P21/c HfO$_2$ with 6.25% of the cations replaced by Te, fully relaxed, single Hf$_{30}$Te$_2$O$_{64}$ SQS by r2SCAN+rVV10 => effective coordination number of Te 4.1, mean bond length of Te 2.028 Å, effective coordination number of Hf 6.8, mean bond length of Hf 2.129 Å, effective coordination number of O 3.4, mean bond length of O 2.127 Å